Q: What does HSE06 give for H_i in a melt-quenched a-InGaZnO4 model, dT/dt = -3 K/ps during the quench (number of atoms: 168, sample index: 3) (remark: a learned potential made the glass; not checked against measurements; the RPA puts such levels lower in energy)?
A: The transition level below conduction band (+1/-1, between each charge's most stable site, counting only the hydride at -1) is -0.90 eV and the transition level below conduction band (+1/-1, between each charge's most stable site) is -0.55 eV.